First-principles data

FePtGa₂(110) (P4/mmm), 10.5 Å film / PBEsol (remark: doubtful) / work function 4.96 eV
TaMoSe₄ (P3̄m1), I substituting for Se (I(Se)) (site 2 of 4), 1 in 24 / PBE / density of states within about 0.4 eV of the Fermi level 0.315 states/eV per atom
InGaPSb(112̄0) (P3m1), 8.4 Å film / PBE (remark: doubtful: it includes the strain energy of another functional's geometry) / surface energy 0.39 J/m²
SrCaZn₄P₄ (C2/m) / PBE (remark: doubtful: it includes the strain energy of another functional's geometry) / energy of formation -0.72 eV per atom
molybdenum sulfoselenide, atomically thin sheet / PBE (remark: doubtful: it includes the strain energy of another functional's geometry) / energy of formation -0.77 eV per atom
lanthanum(III) phosphate (I4₁/amd), Cl substituting for O (Cl(O)), 1 in 24 / PBEsol / net spin moment of the cell 1 μB / largest spin moment on one atom 0.277 μB
lanthanum orthoantimonate (Cmc2₁) / SevenNet-0 (machine-learned potential) / bulk modulus 125 GPa
InGa2AlO6 (Cm) / PBEsol / hole mass (harmonic mean over directions) 2.842 m_e
diindium trioxide(001) (C2/m), 6.6 Å film / vdW-DF2 (remark: doubtful: it includes the strain energy of another functional's geometry) / surface energy 0.74 J/m²
geikielite (MgTiO3) (R-3) / SevenNet-l3i5 (machine-learned potential) / energy of formation -2.96 eV per atom [lab value: formation enthalpy -375.8 kcal/mol (geikielite)]
AgSb₂AlSe₅ (P3m1), atomically thin sheet, 1 layer / optB88-vdW (remark: doubtful) / work function 4.15 eV
HfSnGe₃SiN₈ (Pm) / PBE (remark: doubtful) / hole mass (harmonic mean over directions) 2.256 m_e